First-principles data

## TaNbP2 (Pc), Si substituting for P (next to 1 Nb and 5 Ta), 1 in 16
LDA results
remark: doubtful: it includes the strain energy of another functional's geometry
substitution energy: 1.7 eV

## NiCu2Sn4 (C2/m)
r2SCAN results
calculated band gap E$_{g}$: 0.0 eV